Computed values

Crystal, Space group, Method, Result
GeK2Te3, C2/m, r2SCAN+rVV10, ρ_calc 3.85 g/cm3; decomposition energy ΔEd (compound minus competing phases) 40 meV atom⁻¹; crystal binding energy relative to isolated atoms 2.95 eV per atom
Be2RhZn, Fm-3m, r2SCAN, magnetic moment 0.00 μB/atom